Simulation summary

According to PBEsol, fully quasi-harmonic, HoCd (Pm-3m) has a mean linear thermal expansion coefficient at 300 K (full QHA, PBEsol) of 12.2 ppm/°C.

According to PBEsol, fully quasi-harmonic, cubic KB6 (Pm-3m) has a mean linear thermal expansion coefficient at 300 K (full QHA, PBEsol) of 4.9 ppm/°C.

At the PBEsol, fully quasi-harmonic level, monoclinic WDyN2 (C2/m) shows a mean linear thermal expansion coefficient at 300 K (full QHA, PBEsol) of 6.0 ppm/°C.

According to DFT (PBEsol), Zr5AgSn3 (P63/mcm) has a mean linear thermal expansion coefficient at 300 K (full QHA, PBEsol) of 9.8 ppm/°C and a magnitude ratio of negative to positive mode contributions to the CTE at 300 K (PBEsol) of 0.0 %.

At the DFT (PBEsol) level, LaYAu (Pnma) shows a mean linear thermal expansion coefficient at 300 K (full QHA, PBEsol) of 14.3 ppm/°C and a magnitude ratio of negative to positive mode contributions to the CTE at 300 K (PBEsol) of 0.0 %.

At the DFT (PBEsol) level, CuSi2P2 (I41/amd) shows a mean linear thermal expansion coefficient at 300 K (full QHA, PBEsol) of 3.4 ppm/°C and a magnitude ratio of negative to positive mode contributions to the CTE at 300 K (PBEsol) of 42 %.

According to DFT (PBEsol), tetragonal Cu2CaSi2 (I4/mmm) has a mean linear thermal expansion coefficient at 300 K (full QHA, PBEsol) of 14.2 ppm/°C and a magnitude ratio of negative to positive mode contributions to the CTE at 300 K (PBEsol) of 0.0 %.

At the DFT (PBEsol) level, B2 MgEr shows a mean linear thermal expansion coefficient at 300 K (full QHA, PBEsol) of 15.5 ppm/°C, a fraction of the positive contribution to thermal expansion canceled by modes with negative Grüneisen parameters at 300 K (PBEsol) of 0.0 % and an adiabatic temperature rise per unit pressure at 300 K (PBEsol) of 8.3 K/GPa.

At the PBEsol, fully quasi-harmonic level, rock-salt ScAs (Fm-3m) shows a mean linear thermal expansion coefficient at 300 K (full QHA, PBEsol) of 10.8 ppm/°C.

At the DFT (PBEsol) level, cubic Rh6Ca5Sb6 (Im-3m) shows a mean linear thermal expansion coefficient at 300 K (full QHA, PBEsol) of 11.7 ppm/°C and a magnitude ratio of negative to positive mode contributions to the CTE at 300 K (PBEsol) of 0.0 %.

At the DFT (PBEsol) level, orthorhombic BiRhDy (Pnma) shows a mean linear thermal expansion coefficient at 300 K (full QHA, PBEsol) of 12.8 ppm/°C and a magnitude ratio of negative to positive mode contributions to the CTE at 300 K (PBEsol) of 0.0 %.

According to PBEsol, fully quasi-harmonic, tetragonal ScSiB (I41md) has a mean linear thermal expansion coefficient at 300 K (full QHA, PBEsol) of 7.9 ppm/°C.

According to DFT (PBEsol), hexagonal Ga4HoNa (P-6m2) has a mean linear thermal expansion coefficient at 300 K (full QHA, PBEsol) of 19.9 ppm/°C.

According to DFT (PBEsol), D024 TiPd3 (P63/mmc) has a mean linear thermal expansion coefficient at 300 K (full QHA, PBEsol) of 11.0 ppm/°C, a magnitude ratio of negative to positive mode contributions to the CTE at 300 K (PBEsol) of 0.0 % and a mismatch in average coefficient of linear thermal expansion (CLTE) between 300 and 1000 K against a reference of 8 × 10⁻⁶/K (PBEsol) of 2.7 ppm/°C.

At the DFT (PBEsol) level, cubic Rh6Mg4ScP6 (Im-3m) shows a mean linear thermal expansion coefficient at 300 K (full QHA, PBEsol) of 9.7 ppm/°C and a magnitude ratio of negative to positive mode contributions to the CTE at 300 K (PBEsol) of 0.0 %.

According to DFT (PBEsol), Hf3Zr3IrAl2 (P-62m) has a mean linear thermal expansion coefficient at 300 K (full QHA, PBEsol) of 8.7 ppm/°C, a magnitude ratio of negative to positive mode contributions to the CTE at 300 K (PBEsol) of 0.0 % and an absolute value of the thermal pressure coefficient at 300 K (PBEsol) of 2.97 MPa/K.

According to DFT (PBEsol), Mg4Rh7P6 (Im-3m) has a mean linear thermal expansion coefficient at 300 K (full QHA, PBEsol) of 10.6 ppm/°C and a magnitude ratio of negative to positive mode contributions to the CTE at 300 K (PBEsol) of 0.0 %.

According to DFT (PBEsol), orthorhombic Zr3P (Pnma) has a mean linear thermal expansion coefficient at 300 K (full QHA, PBEsol) of 7.5 ppm/°C, a magnitude ratio of negative to positive mode contributions to the CTE at 300 K (PBEsol) of 0.0 % and a mismatch in average coefficient of linear thermal expansion (CLTE) between 300 and 1000 K against a reference of 8 × 10⁻⁶/K (PBEsol) of 0.2 ppm/°C.

At the DFT (PBEsol) level, TmMgZn2 (Fm-3m) shows a mean linear thermal expansion coefficient at 300 K (full QHA, PBEsol) of 16.9 ppm/°C, a magnitude ratio of negative to positive mode contributions to the CTE at 300 K (PBEsol) of 0.0 % and an adiabatic temperature rise per unit pressure at 300 K (PBEsol) of 6.5 K/GPa.

At the DFT (PBEsol) level, tetragonal ZrGeSb (P4/nmm) shows a mean linear thermal expansion coefficient at 300 K (full QHA, PBEsol) of 10.8 ppm/°C and a magnitude ratio of negative to positive mode contributions to the CTE at 300 K (PBEsol) of 0.0 %.

According to PBEsol, fully quasi-harmonic, hexagonal Ti2CS (P63/mmc) has a mean linear thermal expansion coefficient at 300 K (full QHA, PBEsol) of 7.1 ppm/°C. In the lab, it shows a linear thermal expansion coefficient of 9.3 10⁻⁶/K (211 MAX phase, polycrystal, dilatometry).

At the DFT (PBEsol) level, monoclinic Cu3Ge4As7 (C2) shows a mean linear thermal expansion coefficient at 300 K (full QHA, PBEsol) of 6.5 ppm/°C and a magnitude ratio of negative to positive mode contributions to the CTE at 300 K (PBEsol) of 27 %.

According to PBEsol, fully quasi-harmonic, rock-salt LaSb (Fm-3m) has a mean linear thermal expansion coefficient at 300 K (full QHA, PBEsol) of 10.3 ppm/°C.

At the PBEsol, fully quasi-harmonic level, Hf3AlN (Cmcm) shows a mean linear thermal expansion coefficient at 300 K (full QHA, PBEsol) of 7.0 ppm/°C.